Simulation summary

| crystal | symmetry | system | experimental value | theory | calculated energy gap [eV] |
|---|---|---|---|---|---|
| ordered SrS₀.₂Se₀.₈ | I4/mmm | at 3 GPa | - | WC | 2.00 |
| ordered Mg₀.₁₂₅Zn₀.₈₇₅S₀.₈₇₅Se₀.₁₂₅ | P3m1 | - | - | HSE06 | 2.95 |
| NbTa₂B₄ | Immm | - | - | HSE06 | 0.00 |
| Ga | R3̄m | at 2 GPa | Ga (phase not stated) at ambient pressure: band gap = 0 eV (a metal, no gap) | HSE06 | 0.00 |
| MgCsRbBr₂Cl₂ | I4mm | - | - | r2SCAN+D3(BJ) | 5.02 |
| Pt₄Cu | I4/m | -1.6% biaxial strain in the (001) plane | - | HSE06 | 0.00 |
| Mg₃CaH₄N₄ | P2 | - | - | TM | 2.13 |
| ordered Rb₀.₂Cs₀.₂K₀.₆F | Cm | - | - | r2SCAN | 6.54 |
| PbZr₃Ba₄O₁₂ | Im3̄m | - | - | rMGGAC | 3.47 |
| Ra₄TeSeF₄ | Cmmm | - | - | r2SCAN+rVV10 | 3.11 |
| MgCu2GeSeTe3 | Cm | on the lattice of MgCu2SiSeTe3 | - | PBEsol | 0.17 |
| Cu₃InPd₂ | P4/mmm | - | - | r2SCAN+SOC | 0.00 |
| SnCdAs₂ | P4̄m2 | +2.4% biaxial strain in the (001) plane | unstrained SnCdAs2 (chalcopyrite, I-42d): band gap = 0.26 eV (298 K) | WC | 0.00 |
| Mo₂Ti₂C₃ | C2/m | - | - | PBEsol | 0.00 |
| NbTaSi₃As | Cm | - | - | HSE06 | 0.00 |
| Cu₃BaSi | R3m | - | - | r2SCAN+SOC | 0.00 |